Simulation summary

crystal  method  remark  result
MnNi3–4H-SiC(000-1) interface  r2SCAN  -  specific interfacial energy 2.06 J m⁻²
P-3m1 SiTe2(0001) deposited on P-3m1 PtS2(0001)  r2SCAN+rVV10 with HSE06 band edges  this method failed a lab check: a barrier's change between two metals on one substrate  electron Schottky barrier 0.38 eV; hole Schottky barrier 0.82 eV
P6/mmm NdGa2(10-11) on Cmce FeSi2(110)  r2SCAN+rVV10  this method failed a lab check: work of separation  work of separation (WoS) 2.44 J m⁻²
I4/mmm Rb2HgO2(001) grown on F-43m InSb(100)  r2SCAN+rVV10 with HSE06 band edges  -  valence band offset (Rb2HgO2 relative to InSb) -0.05 eV; conduction band offset (Rb2HgO2 relative to InSb) 3.26 eV
amorphous Ca0.5Si0.5O1.29N0.14 on 4H-SiC  r2SCAN  a learned potential made the glass  density ρ of the insulating film 2.629 g cm⁻³; optical permittivity of the dielectric 2.641
I4/mmm Mn2Au(110)/P-3m1 TiSe2(0001) stack  r2SCAN+rVV10  -  work of separation (WoS) 1.16 J m⁻²; shortest interatomic distance across the interface 2.53 angstrom; Φ(Mn2Au) − Φ(TiSe2) -0.76 eV
Pm-3m Ti3AlC(110) on I-42d CdSiAs2(101)  r2SCAN+rVV10 with HSE06 band edges  this method failed a lab check: a barrier's change between two metals on one substrate  electron Schottky barrier 0.79 eV; hole Schottky barrier 0.66 eV
YGa2–AlGaN2(000-1) interface  r2SCAN  -  specific interfacial energy 0.74 J m⁻²
Pm-3m TmMg(110)/P42/mnm TiO2(110) stack  r2SCAN+rVV10  this method failed a lab check: work of separation  work of separation (WoS) 3.01 J m⁻²
P63/mmc Zr(0001)/P212121 As2O5(101) stack  r2SCAN+rVV10  -  shortest interatomic distance across the interface 2.00 angstrom; interface dipole potential step ΔV -1.49 eV
Pnma LaScO3(100)/Pm-3m FeCo(110) stack  r2SCAN+rVV10  this method missed its lab check  out-of-plane high-frequency dielectric constant of the film 4.65
P63/mmc V2AlC(0001)/Pnnm PtO2(100) stack  r2SCAN+rVV10  -  shortest interatomic distance across the interface 1.87 angstrom; interface dipole potential step ΔV -2.15 eV
TiSi–β-Ga2O3(-201) interface  r2SCAN  -  specific interfacial energy -0.67 J m⁻²
Ag(110) contact to single-layer MoTe2  r2SCAN+rVV10 with HSE06 band edges  this method failed a lab check: a barrier's change between two contacts, against spectra  electron Schottky barrier 0.404 eV; hole Schottky barrier 0.972 eV
PdSi–Si(110) interface, with interfacial F  r2SCAN with HSE06 band edges  this method failed its lab check  electron Schottky barrier 0.58 eV; hole Schottky barrier 0.54 eV
P42/mnm MoO2(100)/I-4 ZnIn2Se4(100) stack  r2SCAN+rVV10  -  shortest interatomic distance across the interface 2.10 angstrom; interface dipole potential step ΔV 0.60 eV